Computed values

[DFT-r2SCAN] YSc12Al3 (space group P4/mmm): Drude plasma energy ħΩ_p = 1.88 eV, root-mean-square Fermi velocity = 1.91 ×10⁵ m/s, resistivity–mean free path product (ρλ) = 28.6 ×10⁻¹⁶ Ω m², minimum plasma frequency = 1.58 eV, largest principal value of ωp = 2.02 eV, best-axis ρλ = 25.4 ×10⁻¹⁶ Ω m²
[r²SCAN+rVV10] Y5SnS5 (space group C2/m, No. 12) (remark: metallic, and in good metals electrons carry most of the heat): bulk modulus divided by modulus of rigidity = 1.53, vl = 5.43 km/s, transverse acoustic velocity = 3.21 km/s, average sound velocity = 3.56 km/s, TD = 363 K, κ_min = 0.78 W/(m K)
[r²SCAN+rVV10] Ba2ZnZrTe5 (space group Cmc21, No. 36): formation energy = -1.39 eV atom⁻¹
[r²SCAN+U] Li2Fe3PtO8 (space group R-3m, No. 166): average Li Bader charge = 0.91 e, average Fe Bader charge = 1.92 e, average Pt Bader charge = 1.64 e, average O Bader charge = -1.15 e
[DFT-r2SCAN] LaY4Pd5 (space group P4/mmm, No. 123): electric field gradient Vzz at La = -11.4 ×10²¹ V/m², lanthanum electric field gradient (EFG) asymmetry parameter = 0.00, modulus of the lanthanum nuclear quadrupole coupling e²Qq/h = 57.0 MHz, position of the highest-frequency peak in the lanthanum NQR spectrum = 12.2 MHz
[r²SCAN+rVV10] C10H4O9Sr2 (space group C2/c, No. 15): shear elastic modulus = 22.9 GPa, tensile modulus = 60.7 GPa, lateral contraction ratio ν = 0.33, volumetric mass density = 2.80 g/cm³, bulk modulus = 49.1 GPa, universal anisotropy index A^U = 2.2
[DFT-r2SCAN] MgHfRh2 (space group P4/mmm, No. 123): reflection dip wavelength λ_dip = 400 nm, reflectance at the dip = 36 %
[DFT-r2SCAN] MnNiGa2 (space group P4/mmm, No. 123): local magnetic moment on Mn = 3.29 Bohr magnetons, local magnetic moment on Ni = -0.09 Bohr magnetons, local magnetic moment on Ga = -0.06 Bohr magnetons
[r²SCAN shifted to the HSE06 gap] NaSr3SbO6 (space group R-3c, No. 167): refractive index for 589 nm light polarised normal to the c axis = 1.83, c-axis refractive index at 589 nm = 1.82
[r²SCAN+U] NiGa2O4 (space group P4122): bulk modulus divided by modulus of rigidity = 2.28, vl = 7.39 km/s, transverse acoustic velocity = 3.89 km/s, average sound velocity = 4.35 km/s, TD = 599 K, κ_min = 1.8 W/(m K)
[r²SCAN+rVV10] RbSnCl2F (space group P21/m, No. 11): energy separation between the two highest valence bands = 0.26 eV
[r²SCAN shifted to the HSE06 gap] Cs2ScPu3O12 (space group R-3m, No. 166): refractive index in the long-wavelength limit = 2.16, ε∞ = 4.65, refractive index n (λ = 589 nm) = 2.33, static electronic birefringence = 0.156, 589 nm birefringence = 0.353, direct absorption edge (α = 1 μm⁻¹) = 2.56 eV